{"formula": "tetragonal FeCoSe2", "sg": "P-4m2", "case": "temperature: 300", "xc": "Boltzmann equation in r2SCAN", "remark": "without scattering by spins", "r2SCAN BTE lattice thermal conductivity at 300 K, averaged over x, y and z [W m⁻¹ K⁻¹]": 16.31, "minimum over directions of the lattice thermal conductivity κ_l at 300 K from r2SCAN Boltzmann transport [W m⁻¹ K⁻¹]": 15.40, "κ_L anisotropy (max/min) at 300 K from the r²SCAN phonon BTE": 1.09}